Computed values

Compound	Case	Functional	Remark	Δns in the atomic sphere relative to the same atom without the defect
InGaZnO4 in the amorphous phase	In atom (with a share of the trapped electrons; neighbours O at 2.17, 2.21, 2.25 and 2.27 Å; nearest metal Ga at 2.74 Å; 1.7 Å from the defect) at an O vacancy (charge 0; the missing O was bonded to 1 In, 1 Ga and 2 Zn; nearest metals In at 1.7 Å, Ga at 1.7 Å, Zn at 2.4 Å, Zn at 2.8 Å and In at 3.6 Å)	r2SCAN meta-GGA	a learned potential made the glass	0.10